Calculated properties

formula; symmetry; functional; cell volume per atom [Å³/atom]
HfTi₂Zn₃; #123; LDA; 15.1